DFT results

1. ordered Ta0.5Nb0.5C [P4/mmm]: PET-OMat-S (machine-learned potential) VRH shear modulus G 166.8 GPa, Young's modulus (Voigt–Reuss–Hill average) 422.1 GPa, single-crystal elastic constant C11 511.3 GPa, single-crystal elastic constant C12 247.2 GPa, single-crystal elastic constant C13 141.9 GPa, single-crystal elastic constant C33 617.6 GPa
2. Hg5CdS6 [Pm]: Stillinger-Weber (force field) VRH shear modulus G 26.73 GPa, Young's modulus (Voigt–Reuss–Hill average) 70.80 GPa, Voigt-Reuss-Hill Poisson ratio ν_VRH 0.325, longitudinal wave speed c_L in a polycrystal 3.776 km/s, shear sound speed (polycrystalline) 1.925 km/s, Debye characteristic temperature from elastic data 219.3 K